DFT results

r²SCAN+rVV10 gives a C atom (bonded to 3 H and C; C-C 1.50 Å) of intact adsorbed AlMe2(OiPr) on amorphous SiO2 with 4.1 Si-CH3 per nm² (coverage 0.69 per nm²) (remark: one small patch, and a learned potential made the glass) a C–H bond length of 1.09 Å and a Δz above the uppermost heavy atom of the adsorbate-free surface of -3.1 Å.